Q: What does r²SCAN give for a hafnium-site vacancy neighboring antisite silicon on the hafnium sublattice in tetragonal HfSiO<sub>4</sub> (I4<sub>1</sub>/amd) (remark: the host may rearrange around Si_Hf–v_Hf(+2); the host may rearrange around v_Hf(+2))?
A: The E<sub>bind</sub> for Si<sub>Hf</sub><sup>0</sup> + V<sub>Hf</sub><sup>2+</sup> -> (Si<sub>Hf</sub>–V<sub>Hf</sub>)<sup>2+</sup> (positive means attraction) is 2.30 eV.

Task: estimate the PBE0 result for tin incorporated on the gallium sublattice neighboring chlorine incorporated on the oxygen sublattice in β-Ga<sub>2</sub>O<sub>3</sub> (C2/m).
Answer: E<sub>bind</sub> for Cl<sub>O</sub><sup>1+</sup> + Sn<sub>Ga</sub><sup>1+</sup> -> (Cl<sub>O</sub>–Sn<sub>Ga</sub>)<sup>2+</sup> (positive means attraction) -0.87 eV

Q: What does HSE give for hydrogen at an interstitial site neighboring phosphorus incorporated on the silicon sublattice in zircon-type ZrSiO<sub>4</sub>?
A: The E<sub>bind</sub> for P<sub>Si</sub><sup>1+</sup> + H<sub>i</sub><sup>1+</sup> -> (P<sub>Si</sub>–H<sub>i</sub>)<sup>2+</sup> (positive means attraction) is -0.34 eV, the E<sub>bind</sub> for P<sub>Si</sub><sup>1+</sup> + H<sub>i</sub><sup>1-</sup> -> (P<sub>Si</sub>–H<sub>i</sub>)<sup>0</sup> (positive means attraction) is 0.56 eV and the E<sub>bind</sub> for P<sub>Si</sub><sup>1-</sup> + H<sub>i</sub><sup>1-</sup> -> (P<sub>Si</sub>–H<sub>i</sub>)<sup>2-</sup> (positive means attraction) is 0.13 eV.

Q: What does PBE0 give for zirconium incorporated on the aluminum sublattice neighboring hafnium incorporated on the aluminum sublattice in 2H-AlN?
A: The E<sub>bind</sub> for Hf<sub>Al</sub><sup>1+</sup> + Zr<sub>Al</sub><sup>1+</sup> -> (Hf<sub>Al</sub>–Zr<sub>Al</sub>)<sup>2+</sup> (positive means attraction) is -0.55 eV, the E<sub>bind</sub> for Hf<sub>Al</sub><sup>1+</sup> + Zr<sub>Al</sub><sup>0</sup> -> (Hf<sub>Al</sub>–Zr<sub>Al</sub>)<sup>1+</sup> (positive means attraction) is 0.51 eV, the E<sub>bind</sub> for Hf<sub>Al</sub><sup>0</sup> + Zr<sub>Al</sub><sup>0</sup> -> (Hf<sub>Al</sub>–Zr<sub>Al</sub>)<sup>0</sup> (positive means attraction) is 1.25 eV and the E<sub>bind</sub> for Hf<sub>Al</sub><sup>0</sup> + Zr<sub>Al</sub><sup>1-</sup> -> (Hf<sub>Al</sub>–Zr<sub>Al</sub>)<sup>1-</sup> (positive means attraction) is 1.57 eV.